DFT results

Co-doped, O-deficient tetragonal ZrO2 (P42/nmc) with Co on 6.25% of cation sites and compensating vacancies on 3.12% of O sites, no applied stress, one SQS realization with cell contents Zr30Co2O62 | r²SCAN+rVV10 | mean Z* of Co 2.32 e | mean Z* of Zr 5.38 e | mean Z* of O -2.68 e